DFT results

FeGa$_3$ (100) (P4$_2$/mnm, #136), 6.2 Å film; DFT-PBEsol (remark: doubtful); work function 4.3 eV
Si4GeSn3 (Cm), neutral Sn-on-Ge antisite, 32-atom cell; DFT-PBE; density of states within about 0.4 eV of the Fermi level 0.068 states/eV per atom
MgPbO3 (R3c), (11-20) surface, 10.8 Å film; DFT-PBEsol; surface energy 1.2 J/m2
zinc-blende GaP (F-43m), (110) surface, 7.7 Å film; DFT-PBEsol; surface energy 0.9 J/m2; vs lab value: surface energy 1.5 J/m² (single crystal, (110) face, indentation bend fracture)
Ge$_2$SiN$_4$ (010) (P2$_1$/m, #11), 7.6 Å film; GLLB-SC; theoretical smallest direct gap 2.500 eV
Pd4SnPbGe2 (Cc); DFT-PBE (remark: doubtful: it includes the strain energy of another functional's geometry); formation energy -0.4 eV/atom
orthorhombic PtSi (001), 11.8 Å film; DFT-PBEsol; mean distance to the nearest neighbour 2.403 Å; distance between the film's outermost nuclei 10.82 Å; shortest distance between two atoms 2.365 Å
Ag$_3$Zn$_3$CdSn (Pmm2, #25), gallium substitutional on tin (GaSn), 1 in 4; DFT-PBEsol (remark: doubtful); substitution energy -0.1 eV